W5N6 (P63/mcm), interstitial Ne; r2SCAN; binding energy of one added Ne atom: -2.81 eV; volume that one added Ne atom takes up: 5.1 Å³; change of the cell's net moment with one Ne atom added: 0.00 μB